Q: What does r²SCAN with HSE06 band edges give for Er on the Si site (ErSi) in zinc-blende GeSi (F-43m, No. 216)?
A: The number of unpaired electrons outside 4f shells in charge state +1 is 0.00, the number of unpaired electrons outside 4f shells in charge state 0 is 1 and the number of unpaired electrons outside 4f shells in charge state -1 is 0.00.

Task: estimate the r²SCAN+rVV10 with HSE06 band edges result for interstitial Tb (Tb_i) in Tb2BaS4 (Pnma, No. 62) (remark: further charges may be stable).
Answer: number of unpaired electrons outside 4f shells in charge state +3 0.00 and number of unpaired electrons outside 4f shells in charge state +2 1

Q: What does r²SCAN with HSE06 band edges give for Nd on the Ba site (NdBa) in SnBaF6 (R-3, No. 148)?
A: The number of unpaired electrons outside 4f shells in charge state +1 is 0.00, the number of unpaired electrons outside 4f shells in charge state 0 is 1 and the number of unpaired electrons outside 4f shells in charge state -1 is 0.00.

Q: What does r²SCAN with HSE06 band edges give for Pm on the Te site (PmTe) in GeTe2O6 (P21/c, No. 14) (remark: further charges may be stable)?
A: The number of unpaired electrons outside 4f shells in charge state +2 is 1, the number of unpaired electrons outside 4f shells in charge state +1 is 0.00 and the number of unpaired electrons outside 4f shells in charge state -1 is 0.00.

Task: estimate the r²SCAN with HSE06 band edges result for Tm on the Ba site (TmBa) in Ba3As2P4O16 (C2/c, No. 15) (4e site (0, 0.03, 0.25)).
Answer: number of unpaired electrons outside 4f shells in charge state +1 0.00, number of unpaired electrons outside 4f shells in charge state -1 0.00, number of unpaired electrons outside 4f shells in charge state -2 1 and number of unpaired electrons outside 4f shells in charge state -3 0.00

Q: What does r²SCAN+rVV10 with HSE06 band edges give for Cd on the Ho site (CdHo) in CdHoCsTe3 (Cmcm, No. 63) (remark: further charges may be stable)?
A: The number of unpaired electrons outside 4f shells in charge state 0 is 1 and the number of unpaired electrons outside 4f shells in charge state -1 is 0.00.

Q: What does r²SCAN+rVV10 with HSE06 band edges give for interstitial Tb (Tb_i) in Tb2SiCl2 (P-3m1, No. 164) (remark: further charges may be stable)?
A: The number of unpaired electrons outside 4f shells in charge state +3 is 0.00 and the number of unpaired electrons outside 4f shells in charge state +2 is 1.

Q: What does r²SCAN with HSE06 band edges give for Er on Zn's site in Zn3BeS4 (I-42m) (site 2a at 0 0 0)?
A: The number of unpaired electrons outside 4f shells in charge state +1 is 0.00, the number of unpaired electrons outside 4f shells in charge state 0 is 1 and the number of unpaired electrons outside 4f shells in charge state -1 is 0.00.

Q: What does r²SCAN with HSE06 band edges give for Gd on the Si site (GdSi) in beta-Si3N4 (P63/m, No. 176) (remark: further charges may be stable)?
A: The number of unpaired electrons outside 4f shells in charge state 0 is 1 and the number of unpaired electrons outside 4f shells in charge state -1 is 0.00.

Q: What does r²SCAN with HSE06 band edges give for Tm on the Sr site (TmSr) in CrSrO4 (I41/a, No. 88) (remark: further charges may be stable)?
A: The number of unpaired electrons outside 4f shells in charge state +1 is 0.00 and the number of unpaired electrons outside 4f shells in charge state 0 is 1.

Q: What does r²SCAN with HSE06 band edges give for Pm on the Cu site (PmCu) in AlZn2CuSe4 (I-42m, No. 121)?
A: The number of unpaired electrons outside 4f shells in charge state +2 is 0.00, the number of unpaired electrons outside 4f shells in charge state +1 is 1 and the number of unpaired electrons outside 4f shells in charge state 0 is 0.00.

Task: estimate the r²SCAN+rVV10 with HSE06 band edges result for Tm on the Li site (TmLi) in LiAlN4H8 (P21/c, No. 14) (remark: further charges may be stable).
Answer: number of unpaired electrons outside 4f shells in charge state +2 0.00, number of unpaired electrons outside 4f shells in charge state +1 1 and number of unpaired electrons outside 4f shells in charge state 0 0.00